Computed values

| crystal | case | method | remark | Arrhenius activation energy for desorption of the gaseous product at 250 °C [eV] | log10(ν$_{des}$ / s⁻¹) of the gaseous product at 250 °C | log10(k$_{des}$/s⁻¹) of the gaseous product at 250 °C |
|---|---|---|---|---|---|---|
| amorphous SiO$_{2}$ with 4.1 OH/nm² | reaction O-H* + AlCl3 → O-AlCl2* + HCl, cell footprint 1.45 nm², gas pressure set to 10 Pa | transition-state theory on r2SCAN+rVV10 | not checked against measurements; one patch of a glass that a learned potential made; the slab has a lower form | 0.29 | 15.7 | 12.9 |